Calculated properties

Crystal & Space group & Theory & Valence-band separation Ev1 − Ev2 [eV] \\
\hline
Cu3SbS3 & P21/c & r2SCAN & 0.04 \\
TbY3S6 & P21/m & r2SCAN & 0.37 \\
Na2HgOBr2 & Cmcm & r2SCAN+rVV10 & 0.00 \\
InS & P-6m2 & r2SCAN+rVV10 & 1.00 \\